At the DFT (PBEsol) level, orthorhombic ScRhSb (space group No. 62) shows a magnetic moment of 0.00 μB/atom.
According to hybrid DFT (HSE06), beta-SnB₄O₇ has a magnetic moment of 0.00 μB/atom.
According to r2SCAN+rVV10, cubic Ag₃Sn₂Si₃P₆ (space group No. 217) has a magnetic moment of 0.00 μB/atom.
According to DFT (r2SCAN), CdGa2SnAs4 (space group I-4) has a magnetic moment of 0.00 μB/atom.
According to DFT (r2SCAN), hexagonal Ba₃OsN₃ (space group No. 176) has a magnetic moment of 0.00 μB/atom.
According to DFT (PBEsol), hexagonal LiHg₃ (space group No. 194) has a magnetic moment of 0.00 μB/atom.
According to HSE06+D3, PbBi2Te4 (space group R-3m) has a magnetic moment of 0.00 μB/atom.
At the r2SCAN+rVV10 level, Ag2ZnSiO4 (space group Pc) shows a magnetic moment of 0.00 μB/atom.